First-principles data

Calculations on the Ca₃MgTe₄(110) surface (space group P4/mmm) (terminated by Ca₃MgTe₄ over Ca₃MgTe₄) with r²SCAN+rVV10 yield an outward relaxation of surface Ca atoms relative to the slab center of -0.05 angstrom and an outward relaxation of surface Mg atoms relative to the slab center of -0.43 angstrom.
With r2SCAN meta-GGA, we obtain for the Tb₄N₂Se₃(001) surface (space group C2/m) (terminated by a half-occupied layer of Se over Tb) an outward relaxation of surface Se atoms relative to the slab center of 0.03 angstrom.
Calculations on the strontium selenogallate(010) surface (space group Cccm) (terminated by a half-occupied layer of Sr over Se) with r²SCAN+rVV10 yield an outward relaxation of surface Sr atoms relative to the slab center of -0.58 angstrom.
With r2SCAN meta-GGA, we obtain for the (111) surface of La2Rh5B4 (space group Fmmm) (ending in half a plane of Rh over La) an outward relaxation of surface Rh atoms relative to the slab center of -0.16 angstrom.
With r2SCAN meta-GGA, we obtain for the Ni₅Ge(100) surface (space group C2/m) (terminated by a half-occupied layer of NiGe over 2 Ni) an outward relaxation of surface Ge atoms relative to the slab center of -0.09 angstrom and an outward relaxation of surface Ni atoms relative to the slab center of -0.12 angstrom.
Calculations on the Sc₂Hf₃N₄(0001) surface (space group P3̄m1) (terminated by Hf over N) with r2SCAN meta-GGA yield an outward relaxation of surface Hf atoms relative to the slab center of -0.04 angstrom.
With r2SCAN meta-GGA, we obtain for the AgB₄O₆F(001) surface (space group C2) (terminated by O over BO) an outward relaxation of surface O atoms relative to the slab center of -0.04 angstrom.
Calculations on the iron digermanide(110) surface (space group Fm3̄m) (terminated by a half-occupied layer of FeGe₂ over FeGe₂) with r2SCAN meta-GGA yield an outward relaxation of surface Fe atoms relative to the slab center of -0.08 angstrom and an outward relaxation of surface Ge atoms relative to the slab center of -0.10 angstrom.
With r2SCAN meta-GGA, we obtain for the BaAg₂Sn₂(103) surface (space group I4/mmm) (terminated by Ag over Sn) an outward relaxation of surface Ag atoms relative to the slab center of -0.56 angstrom.
With r2SCAN meta-GGA, we obtain for the ordered In₀.₅Ga₀.₅N(010) surface (space group Pmc2₁) (terminated by InN over Ga) an outward relaxation of surface N atoms relative to the slab center of 0.00 angstrom and an outward relaxation of surface In atoms relative to the slab center of -0.22 angstrom.
Calculations on the (0001) surface of Nb4VS8 (space group P63/mmc) (ending in half a plane of V over 4 S) with r2SCAN meta-GGA yield an outward relaxation of surface V atoms relative to the slab center of -0.17 angstrom.
Calculations on the Cu₂Mn₃O₈(311̄) surface (space group C2/m) (terminated by O over MnO₂) with r²SCAN+U yield an outward relaxation of surface O atoms relative to the slab center of -0.06 angstrom.
With r²SCAN+rVV10, we obtain for the (101) surface of CrNbSe5 (space group P21/m) (ending in Se over Se, Se and Se) an outward relaxation of surface Se atoms relative to the slab center of 0.23 angstrom.
With r2SCAN meta-GGA, we obtain for the Mg₅In₃(111) surface (space group Fmmm) (terminated by a half-occupied layer of In over Mg, In and Mg) an outward relaxation of surface In atoms relative to the slab center of -0.20 angstrom.
With r2SCAN meta-GGA, we obtain for the Zr₄CO(001) surface (space group P2/m) (terminated by a half-occupied layer of O over Zr) an outward relaxation of surface O atoms relative to the slab center of -0.17 angstrom.
With r2SCAN meta-GGA, we obtain for the (100) surface of Ni3Cu (space group P4/mmm) (ending in half a plane of NiCu over 2 Ni) an outward relaxation of surface Ni atoms relative to the slab center of -0.12 angstrom and an outward relaxation of surface Cu atoms relative to the slab center of -0.08 angstrom.
Calculations on the PrSbTe(100) surface (space group P4/nmm) (terminated by a half-occupied layer of PrSbTe over PrSbTe) with r²SCAN+rVV10 yield an outward relaxation of surface Pr atoms relative to the slab center of -0.32 angstrom, an outward relaxation of surface Sb atoms relative to the slab center of -0.19 angstrom and an outward relaxation of surface Te atoms relative to the slab center of 0.14 angstrom.
Calculations on the (103) surface of GeS (space group P4/nmm) (ending in S over Ge and S) with r²SCAN+rVV10 yield an outward relaxation of surface S atoms relative to the slab center of 0.17 angstrom.
With r2SCAN meta-GGA, we obtain for the wolframite-type gallium tantalate(010) surface (space group P2/c) (terminated by 2 O over Ga) an outward relaxation of surface O atoms relative to the slab center of 0.00 angstrom.
Calculations on the C₉H₇NaO₇(010) surface (space group P1̄) (terminated by H over O) with r²SCAN+rVV10 yield an outward relaxation of surface H atoms relative to the slab center of -0.19 angstrom.
With r2SCAN meta-GGA, we obtain for the Sc₃AsTe(100) surface (space group P2₁/m) (terminated by Sc over Te) an outward relaxation of surface Sc atoms relative to the slab center of -0.44 angstrom.
Calculations on the Hf₅Si₃N(101̄0) surface (space group P6₃/mcm) (terminated by Si over Hf) with r2SCAN meta-GGA yield an outward relaxation of surface Si atoms relative to the slab center of -0.02 angstrom.
With r2SCAN meta-GGA, we obtain for the (010) surface of SrAu2Al3 (space group C2/m) (ending in SrAu2Al3 over SrAu2Al3) an outward relaxation of surface Sr atoms relative to the slab center of 0.07 angstrom.
With r2SCAN meta-GGA, we obtain for the (100) surface of ScSnTaO6 (space group P42nm) (ending in 3 O over ScSnTa) an outward relaxation of surface O atoms relative to the slab center of 0.07 angstrom.